Within RPBE//r2SCAN+rVV10, the reaction Hacac → C5H7O2* + H* (by C-H scission; Hacac = acetylacetone (enol)) on bare Mo(110) (1.12 nm² cell) (remark: not checked against measurements) is found to have a reaction energy to the adsorbed products relative to the separated reactants (annealed surface) of -1.12 eV.

Within rev-vdW-DF2, the reaction Ru(Cp)* → Ru(cyclo[CCHCHCHCH])* + H* on Ru(0001) precovered with 3.9 N per nm² (in-plane cell area 1.02 nm²) (remark: this method puts whole depositions too far uphill; the layer rearranges into a higher form than its reference, and a lower one may exist; the search may have missed a lower arrangement of the layer) is found to have an energy change of the surface reaction, each species adsorbed on its own of 0.70 eV.

Within r2SCAN+rVV10//rev-vdW-DF2, the CH2C(O)CHCO* fragmentation step giving CH2C(CH)O* + CO* on an Rh(111) slab (remark: not checked against measurements; the slab's lower magnetic state isn't used) is found to have an energy change of the surface reaction, each species adsorbed on its own of -0.28 eV.

Within r2SCAN+rVV10//rev-vdW-DF2, the reaction CH2CH* → C2H2* + H* on Cu(111) (remark: not checked against measurements) is found to have an energy change of the surface reaction, each species adsorbed on its own of -0.16 eV.

Within optB88-vdW//rev-vdW-DF2, the reaction Ti(C2H5)CpCl2* + H* → TiCpCl2* + C2H6* on Al-terminated γ-TiAl(110) (remark: this method puts whole depositions too far uphill) is found to have an energy change of the surface reaction, each species adsorbed on its own of -0.77 eV.

The reaction Si-O + H2O → Si-OH + H-O of one molecule with one Si-O bond in amorphous phase of Y2Si2O7 (attack on the Si of one SiO4 unit, at a 1.7 Å bond selected for a low-lying product, leaving O shared by 2 Si and 1 Y at 128° and 139° to that bond) was studied in r2SCAN+rVV10 (remark: this method missed its lab check on reaction energies; a learned potential made the glass; other bonds change too; the search is unsure in glasses with a metal), where its energy change on reaction, starting from the free gas and the gas-free glass (negative when favoured) equals -1.07 eV.

Within rev-vdW-DF2//r2SCAN+rVV10, the reaction Hf(NMe2)4 → HfC8H24N4(H)* (in which the surface's O-H bond parts, with what it took from the surface in brackets; Hf(NMe2)4 = tetrakis(dimethylamido)hafnium) at a full inhibitor layer of butylamine (bound by BuNH2 + OH* → C4H10N* + H2O; 4.2 per nm²) on OH-terminated amorphous HfO2 (6.7 OH nm⁻²) (A = 1.19 nm² per cell) (remark: not checked against measurements; a product has no bond to the surface, and might desorb; one patch of a glass that a learned potential made) is found to have a ΔE, separated reactants → adsorbed products of 0.41 eV.

The reaction benzaldehyde → C7H5O* + H* (by C-H scission) on clean W(110) (A = 1.13 nm² per cell) was studied in optB88-vdW//r2SCAN+rVV10 (remark: not checked against measurements), where its reaction energy to the adsorbed products relative to the separated reactants (annealed surface) equals -4.22 eV.

the reaction SiIOH* → OH* + SiI* on Si-terminated tetragonal WSi2(112) was studied in RPBE//rev-vdW-DF2 (remark: not checked against measurements), where its energy change of the surface reaction, each species adsorbed on its own equals -0.37 eV.

Within HSE06-D3(BJ)//r2SCAN+rVV10, the reaction H2S(g) → SH* + H* (dissociative adsorption) at the two atoms of one dimer (bare As and bare As) on adsorbate-free GaAs(001)-β2(2×4) (first-layer dimer, supercell area 2.55 nm²) (remark: not checked against measurements) is found to have an E(product) − E(separated reactants) of 0.23 eV.

Within RPBE//rev-vdW-DF2, the reaction TaCp2* → Ta(cyclo[CCHCHCHCH])(Cp)* + H* on Si-terminated TaSi2(10-12) (remark: this method puts whole depositions too far uphill) is found to have an energy change of the surface reaction, each species adsorbed on its own of -0.77 eV.

Within r2SCAN+rVV10, the reaction O-H* + SiMe3(NHSiMe3) → O-SiMe3* + SiMe3(NH2) (SiMe3(NHSiMe3) = hexamethyldisilazane) on OH-terminated amorphous SiO2 (4.1 OH nm⁻²) (A = 1.45 nm² per cell) (remark: not checked against measurements; one patch of a glass that a learned potential made; the reference surface relaxed to a lower form; the slab has a lower form) is found to have a ΔE, separated reactants → adsorbed products of -1.44 eV, an energy of the separated products relative to the separated reactants of -0.79 eV and a byproduct desorption energy, E_des of 0.65 eV.

Within optB88-vdW//rev-vdW-DF2, the reaction TaCl5* + H* → TaCl4* + HCl* on Al-terminated Al3Ta(110) (remark: this method puts whole depositions too far uphill; the program warned about an electronic state) is found to have an energy change of the surface reaction, each species adsorbed on its own of 0.41 eV.

CH3CN* → CH2CN* + H* on Al/Co-terminated CoAl(110) was studied in RPBE//rev-vdW-DF2 (remark: not checked against measurements), where its energy change of the surface reaction, each species adsorbed on its own equals 0.47 eV.

The reaction MoF6 → MoF6* (between the inhibitors) at a full inhibitor layer of butanethiol (bound by BuSH → C4H9S* + ½ H2; 5.6 per nm²), less one molecule per cell, on bare TiN(100) (1.78 nm² cell) was studied in rev-vdW-DF2//r2SCAN+rVV10 (remark: not checked against measurements; the inhibitors move aside, over an unknown barrier; the reference layer relaxed to a lower form), where its ΔE, separated reactants → adsorbed products equals -2.51 eV.

Within optB88-vdW//rev-vdW-DF2, the reaction Ti(CH3)2* + H* → Ti(CH3)* + CH4* on Si-terminated C54-TiSi2(111) (remark: this method puts whole depositions too far uphill) is found to have an energy change of the surface reaction, each species adsorbed on its own of -0.52 eV.

SiCl3N(C(CH3)(NCH3))(CH3)* → Me-amd* + SiCl3* on the Si-terminated CoSi2(111) surface (Me-amd: N,N'-dimethylacetamidinate) was studied in RPBE//rev-vdW-DF2 (remark: not checked against measurements; a lower, chelated state may have been missed), where its energy change of the surface reaction, each species adsorbed on its own equals -1.57 eV.

The reaction SiH2Cl2(g) → SiHCl2* + H* (dissociative adsorption) at neighbouring atoms of two dimers in one row (bare Si and bare Si) on unpassivated, adsorbate-free Si(001) surface, 2×1 (A = 2.36 nm² per surface cell) was studied in r2SCAN+rVV10 (remark: not checked against measurements; the path was followed in a higher electronic state), where its E(product) − E(separated reactants) equals -2.25 eV.

The etch step (*Ge)SiCl3 → *GeCl + SiCl2(g) (SiCl2 leaving; once the site has reacted with 2 HCl) on Cl-covered Si0.5Ge0.5(100) surface (2×1, 1 Cl on each dimer atom) (Si center with initial d(Si–Cl) = 2.03, 2.03, 2.04 Å and d(Si–Ge) = 2.43 Å, breaking both the 2.03 and 2.43 Å bonds, cell area 1.22 nm²) was studied in HSE06-D3(BJ)//r2SCAN+rVV10 with a ωB97M-V cluster correction (remark: not checked against measurements; includes the strain of a crowded layer; may include the relief of strain in an etched pit; one random arrangement of the alloy), where its reaction energy (to the adsorbed products, before desorption) equals 1.28 eV.

the reaction Al(EtCp)(CH3)* → Al(EtCp)* + CH3* on Al/Ni-terminated NiAl(110) was studied in optB88-vdW//rev-vdW-DF2 (remark: this method puts whole depositions too far uphill), where its energy change of the surface reaction, each species adsorbed on its own equals 0.05 eV.

SiCl2N(C(CH3)(NCH3))(CH3)* → Me-amd* + SiCl2* on the Si-terminated NiSi2(111) surface (Me-amd: N,N'-dimethylacetamidinate) was studied in rev-vdW-DF2 (remark: not checked against measurements), where its energy change of the surface reaction, each species adsorbed on its own equals 0.14 eV.

The reaction H2 → H* + H* (with one H going to the surface's N) on bare tetragonal W2N(001), of the β-Mo2N type (1.46 nm² cell) was studied in RPBE//r2SCAN+rVV10 (remark: not checked against measurements; its electronic state is in doubt; the slab has a lower form), where its reaction energy to the adsorbed products relative to the separated reactants (annealed surface) equals -0.18 eV.

Within ωB97M-V//r2SCAN+rVV10, the reaction Mg(C5H5)2(g) → MgC5H5* + C5H5* (dissociative adsorption; MgC5H5 goes to the Ga atom and C5H5 to the N atom) at two bonded surface atoms (bare Ga and bare N) on clean GaN (11-20) facet (A = 1.14 nm² per surface cell) (remark: not checked against measurements; one fragment hasn't reached its own site) is found to have an E(product) − E(separated reactants) of -1.46 eV.

Within r2SCAN+rVV10//rev-vdW-DF2, SiCl2I* → SiCl2* + I* on Co/Si-terminated CoSi(100) (remark: not checked against measurements; the slab's lower magnetic state isn't used) is found to have an energy change of the surface reaction, each species adsorbed on its own of -0.06 eV.

Within RPBE//rev-vdW-DF2, the reaction Al(CH3CH(CH2)CH3)* → Al* + CH3CH(CH2)CH3* on Al/Sc-terminated Al3Sc(111) precovered with 13.8 Al per nm² (in-plane cell area 1.16 nm²) (remark: this method puts whole depositions too far uphill) is found to have an energy change of the surface reaction, each species adsorbed on its own of 0.63 eV.

The reaction MoOCl4 → MoOCl3* + Cl* on adsorbate-free (010) face of NiSi (Miller indices referred to the Pnma cell with b shortest) (A = 1.13 nm² per cell) was studied in RPBE//r2SCAN+rVV10 (remark: not checked against measurements; a structure isn't fully relaxed; the slab has a lower form), where its reaction energy to the adsorbed products relative to the separated reactants (annealed surface) equals -2.55 eV.

the reaction CCCC* → 2 C2* on Ni-terminated δ-Ni2Si(100) (axes b < a < c) was studied in optB88-vdW//rev-vdW-DF2 (remark: not checked against measurements), where its energy change of the surface reaction, each species adsorbed on its own equals -0.07 eV.

Within r2SCAN+rVV10, the reaction [C5H7O2]* + Mo(NMe2)4 → NMe2* + [C5H7O2]Mo(NMe2)3* (Mo(NMe2)4 = tetrakis(dimethylamido)molybdenum) at a full inhibitor layer of acetylacetone (enol) (bound by Hacac + OH* → C5H7O2* + H2O; 3.6 per nm²), less one molecule per cell, on amorphous Al2O3 with 7.2 OH per nm² (1.11 nm² cell) (remark: not checked against measurements; one patch of a glass that a learned potential made; the slab has a lower form) is found to have a ΔE, separated reactants → adsorbed products of 0.69 eV.

the bond scission of adsorbed Ti(CH3)Cl2 that gives TiCl2* and CH3* on the Al-terminated (110) surface of Al3Ti was studied in optB88-vdW//rev-vdW-DF2 (remark: this method puts whole depositions too far uphill), where its energy change of the surface reaction, each species adsorbed on its own equals 0.24 eV.

The reaction Zr-O + HCl → Zr-Cl + H-O of one molecule with one Zr-O bond in amorphous phase of ZrO2 (attack on Zr bonded to 7 O, cleaving one typical 2.18 Å bond to O that links 3 Zr, at 102° and 103° to that bond) was studied in PBE0-D3(BJ) on r2SCAN+rVV10 geometries (remark: the same calculation in r2SCAN+rVV10 missed its lab check on reaction energies; a learned potential made the glass; other bonds change too; the search is unsure in glasses with a metal; the molecule splits at another bond first; the attacked bond doesn't fully break), where its energy change on reaction, starting from the free gas and the gas-free glass (negative when favoured) equals 0.93 eV.

Within rev-vdW-DF2 on r2SCAN+rVV10 geometries, the reaction Si-O + HF → Si-F + H-O of one molecule with one Si-O bond in amorphous phase of MgSiO3 (3 typical bonds, averaged) (remark: the same calculation in r2SCAN+rVV10 missed its lab check on reaction energies; a learned potential made the glass; the search is unsure in glasses with a metal; many such bonds gave no path; at some sites the attacked bond doesn't fully break; at some sites the search may have missed a lower form) is found to have an energy change on reaction, starting from the free gas and the gas-free glass (negative when favoured) of -0.26 eV.

Within rev-vdW-DF2 on r2SCAN+rVV10 geometries, the reaction Al-O + HF → Al-F + H-O of one molecule with one Al-O bond in amorphous phase of Zr2Al2O7 (for cleavage of one 1.76 Å bond chosen for its low final-state energy, with attack on Al bound to 4 O and the leaving O bridging 3 Al at 116° and 141° to the cleaved bond) (remark: the same calculation in r2SCAN+rVV10 missed its lab check on reaction energies; a learned potential made the glass; other bonds change too; the search is unsure in glasses with a metal; the molecule splits at another bond first; the attacked bond doesn't fully break) is found to have an energy change on reaction, starting from the free gas and the gas-free glass (negative when favoured) of -1.05 eV.